ωB97M-V/SMD//B3LYP-D4 gives neutral Ge–O bond hydrolysis in GeH(SiH3)2–OH (SiGe cluster model) in water (pure water, 3 explicit water molecules added, via the associative pathway) (remark: this method missed its lab check) a Gibbs energy of the reactant complex relative to the separated reactants (25 °C) of 15.5 kJ/mol, a Gibbs energy of the intermediate relative to the separated reactants (adduct, 25 °C) of 103.4 kJ/mol and a Gibbs energy of the product complex relative to the separated reactants (25 °C) of 17.8 kJ/mol.

ωB97M-V/SMD//B3LYP-D4 predicts that Si–N bond cleavage by aqueous H2F3⁻ in the silicon nitride cluster model SiH(OH)2-NHSiH3 (extra explicit waters: 3, etchant: 1 M, mechanism: associative) (remark: this method missed its lab check) has a Gibbs energy of the reactant complex relative to the separated reactants (25 °C) of 18.0 kJ/mol, a Gibbs energy of the first transition state relative to the separated reactants (Si-F forms and H transfer, 25 °C) of 46.7 kJ/mol, a Gibbs energy of the intermediate relative to the separated reactants (adduct, 25 °C) of -13.8 kJ/mol and a Gibbs energy of the product complex relative to the separated reactants (25 °C) of -40.4 kJ/mol.

LC-ωPBE-D3(BJ)/SMD//B3LYP-D4 predicts that neutral Ge–Si bond hydrolysis in GeH2(SiH3)–SiH3 (SiGe cluster model) in water (in neat water with 4 additional explicit waters, direct route without adduct formation) (remark: this method missed its lab check) has a Gibbs energy of the reactant complex relative to the separated reactants (25 °C) of 24.0 kJ/mol, a Gibbs energy of the intermediate relative to the separated reactants (with the bond broken and a new group on the center, 25 °C) of 199.7 kJ/mol and a Gibbs energy of the product complex relative to the separated reactants (25 °C) of 36.5 kJ/mol.

PBE0-D3(BJ)/SMD//B3LYP-D4 predicts that the aqueous cleavage of the Si-O bond of SiF2-O in the ring SiF2O(SiH2O)3 (a cluster model of SiO2) by H3PO4 (3 further explicit waters, etchant at 1 mol/L, associative path) (remark: this method missed its lab check) has a Gibbs energy of the reactant complex relative to the separated reactants (25 °C) of 20.3 kJ/mol, a Gibbs energy of the first transition state relative to the separated reactants (Si-O forms, 25 °C) of 25.9 kJ/mol, a Gibbs energy of the first intermediate relative to the separated reactants (adduct, 25 °C) of 19.2 kJ/mol, a Gibbs energy of the second intermediate relative to the separated reactants (adduct, 25 °C) of 52.0 kJ/mol, a Gibbs energy of the third transition state relative to the separated reactants (Si-O breaks, 25 °C) of 59.5 kJ/mol and a Gibbs energy of the product complex relative to the separated reactants (25 °C) of 28.6 kJ/mol.

r2SCAN-D4/SMD//B3LYP-D4 gives HF2⁻-induced Ge–O bond breaking in the oxidized-SiGe model compound Ge(OH)F2-OSiH3 in water (extra explicit waters: 3, etchant: 1 M, mechanism: associative) (remark: this method missed its lab check) a Gibbs energy of the reactant complex relative to the separated reactants (25 °C) of 11.0 kJ/mol, a Gibbs energy of the first intermediate relative to the separated reactants (adduct, 25 °C) of -43.2 kJ/mol, a Gibbs energy of the second transition state relative to the separated reactants (Ge-F forms and H transfer, 25 °C) of -25.6 kJ/mol, a Gibbs energy of the second intermediate relative to the separated reactants (adduct, 25 °C) of -56.2 kJ/mol, a Gibbs energy of the third intermediate relative to the separated reactants (adduct, 25 °C) of -61.5 kJ/mol and a Gibbs energy of the fourth transition state relative to the separated reactants (Ge-O breaks, 25 °C) of -28.2 kJ/mol.

r2SCAN-D4/SMD//B3LYP-D4 gives the aqueous cleavage of the Zn-O bond of Zn(OH)(H2O)2-OZn(OH)(H2O)2 (a cluster model of an oxide of In, Ga, Zn or Sn, such as IGZO or ITO) by acid hydrolysis with H3O⁺ (3 more waters included explicitly, 1 mol dm⁻³ etchant, proceeds by hydrolysis) (remark: this method missed its lab check; includes the metal's uptake of water; the metal may hold too few waters; forms with a further bridge, which can be much lower, were left out) a Gibbs energy of the reactant complex relative to the separated reactants (25 °C) of -57.9 kJ/mol and a Gibbs energy of the transition state relative to the separated reactants (Zn-O breaks, 25 °C) of -24.9 kJ/mol.

LC-ωPBE-D3(BJ)/SMD//B3LYP-D4 predicts that the aqueous hydrolysis of the germanium model compound Ge(GeH3)(OH)2-GeH3 at the Ge-Ge bond (in neat water with 2 additional explicit waters, direct route without adduct formation) (remark: this method missed its lab check) has a Gibbs energy of the reactant complex relative to the separated reactants (25 °C) of 14.0 kJ/mol, a Gibbs energy of the first transition state relative to the separated reactants (Ge-O forms, Ge-Ge breaks and H transfer, 25 °C) of 162.2 kJ/mol, a Gibbs energy of the intermediate relative to the separated reactants (with the bond broken and a new group on the center, 25 °C) of 147.2 kJ/mol and a Gibbs energy of the product complex relative to the separated reactants (25 °C) of 7.7 kJ/mol.

ωB97M-V/C-PCM//B3LYP-D4 predicts that Si–N bond scission by aqueous HF/H3PO4 in the SiN_x model cluster Si(NH2)2(OH)-NH2 (3 additional explicit water molecules, 1 M preassociated etchant, associative pathway) (remark: this method missed its lab check) has a Gibbs energy of the reactant complex relative to the separated reactants (25 °C) of -16.9 kJ/mol, a Gibbs energy of the first transition state relative to the separated reactants (Si-F forms and H transfer, 25 °C) of -3.7 kJ/mol, a Gibbs energy of the first intermediate relative to the separated reactants (adduct, 25 °C) of -51.4 kJ/mol, a Gibbs energy of the second intermediate relative to the separated reactants (adduct, 25 °C) of -23.5 kJ/mol, a Gibbs energy of the third intermediate relative to the separated reactants (adduct, 25 °C) of -84.4 kJ/mol and a Gibbs energy of the fourth intermediate relative to the separated reactants (adduct, 25 °C) of -46.4 kJ/mol.

r2SCAN-D4/SMD//B3LYP-D4 predicts that the H3PO4-assisted hydrolysis of the Si-O bond of Si(OH)2F-OH in aqueous solution (extra explicit waters: 3, etchant: 1 M, mechanism: associative) (remark: this method missed its lab check) has a Gibbs energy of the reactant complex relative to the separated reactants (25 °C) of 7.4 kJ/mol, a Gibbs energy of the first transition state relative to the separated reactants (Si-O forms, 25 °C) of 30.2 kJ/mol, a Gibbs energy of the first intermediate relative to the separated reactants (adduct, 25 °C) of 26.3 kJ/mol, a Gibbs energy of the second intermediate relative to the separated reactants (adduct, 25 °C) of 37.5 kJ/mol, a Gibbs energy of the third transition state relative to the separated reactants (H transfer, 25 °C) of 41.4 kJ/mol and a Gibbs energy of the third intermediate relative to the separated reactants (adduct, 25 °C) of 26.2 kJ/mol.

ωB97M-V/SMD//B3LYP-D4 predicts that Ge–Si bond oxidation in GeH2(SiH3)-SiH3 (SiGe cluster model) by aqueous H2O2 (2 more waters included explicitly, 1 mol dm⁻³ etchant, oxidation proceeds stepwise) (remark: this method missed its lab check) has a Gibbs energy of the reactant complex relative to the separated reactants (25 °C) of 26.5 kJ/mol, a Gibbs energy of the intermediate relative to the separated reactants (with the bond whole, 25 °C) of 122.2 kJ/mol, a Gibbs energy of the second transition state relative to the separated reactants (Ge-O forms, Ge-Si breaks, O-O breaks and H transfer, 25 °C) of 140.0 kJ/mol and a Gibbs energy of the product complex relative to the separated reactants (25 °C) of -400.1 kJ/mol.

PBE0-D3(BJ)/SMD//B3LYP-D4 predicts that the aqueous cleavage of the B-N bond of B(NH2)(OH)-NHB(NH2)2 (a cluster model of boron nitride) by water (3 further explicit waters, in pure water, associative path) (remark: this method missed its lab check) has a Gibbs energy of the reactant complex relative to the separated reactants (25 °C) of 11.1 kJ/mol, a Gibbs energy of the first intermediate relative to the separated reactants (adduct, 25 °C) of 71.1 kJ/mol, a Gibbs energy of the second transition state relative to the separated reactants (3 H transfers, 25 °C) of 72.2 kJ/mol, a Gibbs energy of the second intermediate relative to the separated reactants (adduct, 25 °C) of 5.4 kJ/mol, a Gibbs energy of the third intermediate relative to the separated reactants (adduct, 25 °C) of 24.6 kJ/mol and a Gibbs energy of the fourth transition state relative to the separated reactants (H transfer, 25 °C) of 22.9 kJ/mol.

r2SCAN-D4/SMD//B3LYP-D4 predicts that hydrolysis of Ge(SiH3)3–SiH3 (a cluster mimicking SiGe) at the Ge–Si bond promoted by H3PO4(aq) (1 M etchant, +3 explicit H2O, direct reaction, no adduct formed) (remark: this method missed its lab check) has a Gibbs energy of the reactant complex relative to the separated reactants (25 °C) of 38.1 kJ/mol, a Gibbs energy of the transition state relative to the separated reactants (Ge-O forms, Ge-Si breaks and H transfer, 25 °C) of 192.0 kJ/mol and a Gibbs energy of the product complex relative to the separated reactants (25 °C) of 54.0 kJ/mol.

ωB97M-V/SMD//B3LYP-D4 gives the aqueous cleavage of the Si-O bond of Si(OH)-O at a corner of the cube Si8O12, whose other corners bear H (a cluster model of SiO2) by water (helped by H3PO4) (3 further explicit waters, etchant at 1 mol/L, associative path) (remark: this method missed its lab check) a Gibbs energy of the reactant complex relative to the separated reactants (25 °C) of 11.6 kJ/mol, a Gibbs energy of the intermediate relative to the separated reactants (adduct, 25 °C) of 89.8 kJ/mol, a Gibbs energy of the second transition state relative to the separated reactants (Si-O breaks and H transfer, 25 °C) of 96.0 kJ/mol and a Gibbs energy of the product complex relative to the separated reactants (25 °C) of 26.7 kJ/mol.

ωB97M-V/C-PCM//B3LYP-D4 gives the aqueous cleavage of the Si-O bond of Si(OH)2F-OSiH3 (a cluster model of SiO2) by H3PO4 (6 further explicit waters, etchant at 1 mol/L, associative path) (remark: this method missed its lab check) a Gibbs energy of the reactant complex relative to the separated reactants (25 °C) of 39.5 kJ/mol, a Gibbs energy of the first transition state relative to the separated reactants (Si-O forms, 25 °C) of 58.6 kJ/mol, a Gibbs energy of the first intermediate relative to the separated reactants (adduct, 25 °C) of 41.5 kJ/mol, a Gibbs energy of the second transition state relative to the separated reactants (H transfer, 25 °C) of 71.7 kJ/mol, a Gibbs energy of the second intermediate relative to the separated reactants (adduct, 25 °C) of 54.3 kJ/mol and a Gibbs energy of the third transition state relative to the separated reactants (Si-O breaks, 25 °C) of 70.7 kJ/mol.

r2SCAN-D4/SMD//B3LYP-D4 predicts that aqueous-phase Si–Br bond breaking induced by the HF2⁻ ion in Si(SiH3)3–Br (model cluster for halogen-etched silicon) (extra explicit waters: 2, etchant: 1 M, mechanism: associative) (remark: this method missed its lab check) has a Gibbs energy of the reactant complex relative to the separated reactants (25 °C) of 18.8 kJ/mol, a Gibbs energy of the intermediate relative to the separated reactants (adduct, 25 °C) of -11.9 kJ/mol and a Gibbs energy of the product complex relative to the separated reactants (25 °C) of -25.1 kJ/mol.

r2SCAN-D4/SMD//B3LYP-D4 gives neutral Ge–Si bond hydrolysis in GeH2F–SiH3 (SiGe cluster model) in water (in neat water with 3 additional explicit waters, direct route without adduct formation) (remark: this method missed its lab check) a Gibbs energy of the reactant complex relative to the separated reactants (25 °C) of 17.7 kJ/mol, a Gibbs energy of the transition state relative to the separated reactants (Ge-O forms, Ge-Si breaks and 3 H transfers, 25 °C) of 153.2 kJ/mol and a Gibbs energy of the product complex relative to the separated reactants (25 °C) of -5.0 kJ/mol.

DLPNO-CCSD(T)/CBS//B3LYP-D4 plus ωB97M-V/SMD solvation gives the aqueous cleavage of the Si-C bond of SiF3-CH=CH2 (a cluster model of a low-k film, as made or after a plasma) by acid hydrolysis with H3O⁺ (extra explicit waters: 3, etchant: 1 M, mechanism: associative) (remark: this method missed its lab check; probably too high, as the hydronium must stay beside the bond) a Gibbs energy of the reactant complex relative to the separated reactants (25 °C) of 39.4 kJ/mol, a Gibbs energy of the intermediate relative to the separated reactants (adduct, 25 °C) of 65.2 kJ/mol, a Gibbs energy of the second transition state relative to the separated reactants (Si-O forms, Si-C breaks and 2 H transfers, 25 °C) of 165.0 kJ/mol and a Gibbs energy of the product complex relative to the separated reactants (25 °C) of -34.2 kJ/mol.

LC-ωPBE-D3(BJ)/SMD//B3LYP-D4 gives Si–Ge bond oxidation in SiH3-GeH3 (SiGe cluster model) by aqueous H2SO5 (+3 explicit H2O, [preassociated etchant] = 1 M, one-step oxidation) (remark: this method missed its lab check) a Gibbs energy of the reactant complex relative to the separated reactants (25 °C) of 26.8 kJ/mol, a Gibbs energy of the transition state relative to the separated reactants (Si-O forms, Ge-O forms, Si-Ge breaks, O-O breaks and 2 H transfers, 25 °C) of 147.8 kJ/mol and a Gibbs energy of the product complex relative to the separated reactants (25 °C) of -422.6 kJ/mol.

ωB97M-V/C-PCM//B3LYP-D4 predicts that Ge–Ge bond breaking in Ge(OGeH3)2(GeH3)–GeH3 by HF2⁻ in aqueous medium, a molecular model of germanium covered by its native oxide (1 M etchant, +3 explicit H2O, direct reaction, no adduct formed) (remark: this method missed its lab check) has a Gibbs energy of the reactant complex relative to the separated reactants (25 °C) of 36.7 kJ/mol, a Gibbs energy of the first intermediate relative to the separated reactants (with the bond broken and a new group on the center, 25 °C) of 113.6 kJ/mol, a Gibbs energy of the second transition state relative to the separated reactants (Ge-F forms and H transfer, 25 °C) of 114.3 kJ/mol, a Gibbs energy of the second intermediate relative to the separated reactants (with the bond broken and a new group on the center, 25 °C) of 107.9 kJ/mol and a Gibbs energy of the product complex relative to the separated reactants (25 °C) of -14.2 kJ/mol.

ωB97M-V/C-PCM//B3LYP-D4 gives the aqueous oxidation of the Si-Sb bond of Si(OH)3-SbH2 (a cluster model of antimony-doped silicon) by HO2⁻ (3 more waters included explicitly, 1 mol dm⁻³ etchant, oxidation proceeds stepwise) (remark: this method missed its lab check) a Gibbs energy of the reactant complex relative to the separated reactants (25 °C) of -22.4 kJ/mol, a Gibbs energy of the first transition state relative to the separated reactants (Si-O forms, 25 °C) of 12.8 kJ/mol, a Gibbs energy of the intermediate relative to the separated reactants (adduct, 25 °C) of -9.1 kJ/mol, a Gibbs energy of the second transition state relative to the separated reactants (Sb-O forms, Si-Sb breaks, O-O breaks and H transfer, 25 °C) of -5.0 kJ/mol and a Gibbs energy of the product complex relative to the separated reactants (25 °C) of -432.8 kJ/mol.

ωB97M-V/C-PCM//B3LYP-D4 gives oxidation of SiH2(SiH3)-H at its Si-H bond by CH3C(O)OOH with added HF in aqueous solution (cluster model of Si) (+3 explicit H2O, [preassociated etchant] = 1 M, one-step oxidation) (remark: this method missed its lab check) a Gibbs energy of the reactant complex relative to the separated reactants (25 °C) of 33.3 kJ/mol, a Gibbs energy of the transition state relative to the separated reactants (Si-O forms, H-O forms, Si-H breaks, O-O breaks and H transfer, 25 °C) of 150.3 kJ/mol and a Gibbs energy of the product complex relative to the separated reactants (25 °C) of -390.0 kJ/mol.

ωB97M-V/SMD//B3LYP-D4 gives Si-H scission by F⁻ (aq., Si(SiH3)3-H cluster for Si) (extra explicit waters: 4, etchant: 1 M, mechanism: associative) (remark: this method missed its lab check) a Gibbs energy of the reactant complex relative to the separated reactants (25 °C) of 25.0 kJ/mol, a Gibbs energy of the first transition state relative to the separated reactants (Si-F forms, 25 °C) of 58.3 kJ/mol, a Gibbs energy of the intermediate relative to the separated reactants (adduct, 25 °C) of 52.4 kJ/mol, a Gibbs energy of the second transition state relative to the separated reactants (Si-H breaks and H transfer, 25 °C) of 121.4 kJ/mol and a Gibbs energy of the product complex relative to the separated reactants (25 °C) of 1.0 kJ/mol.

ωB97M-V/C-PCM//B3LYP-D4 gives the aqueous cleavage of the Si-O bond of Si(OH)F2-OSiH3 (a cluster model of SiO2) by acid hydrolysis with H3O⁺ (1 further explicit water, etchant at 1 mol/L, associative path) (remark: this method missed its lab check; with so few waters the separated reactants lie too high, so the etchant seems too reactive) a Gibbs energy of the reactant complex relative to the separated reactants (25 °C) of 32.5 kJ/mol, a Gibbs energy of the first transition state relative to the separated reactants (Si-O forms, 25 °C) of 62.8 kJ/mol, a Gibbs energy of the first intermediate relative to the separated reactants (adduct, 25 °C) of 61.6 kJ/mol, a Gibbs energy of the second transition state relative to the separated reactants (H transfer, 25 °C) of 104.3 kJ/mol, a Gibbs energy of the second intermediate relative to the separated reactants (adduct, 25 °C) of 75.4 kJ/mol and a Gibbs energy of the third transition state relative to the separated reactants (Si-O breaks and H transfer, 25 °C) of 79.7 kJ/mol.

ωB97M-V/C-PCM//B3LYP-D4 gives the aqueous cleavage of the Si-O bond of Si(OH)3-OC2H5 (a cluster model of deposited SiO2) by water (pure water, 3 explicit water molecules added, via the associative pathway) (remark: this method missed its lab check) a Gibbs energy of the reactant complex relative to the separated reactants (25 °C) of 9.6 kJ/mol, a Gibbs energy of the first transition state relative to the separated reactants (Si-O forms, 25 °C) of 64.5 kJ/mol, a Gibbs energy of the first intermediate relative to the separated reactants (adduct, 25 °C) of 61.8 kJ/mol, a Gibbs energy of the second intermediate relative to the separated reactants (adduct, 25 °C) of 102.5 kJ/mol, a Gibbs energy of the third intermediate relative to the separated reactants (adduct, 25 °C) of 58.9 kJ/mol and a Gibbs energy of the product complex relative to the separated reactants (25 °C) of 9.6 kJ/mol.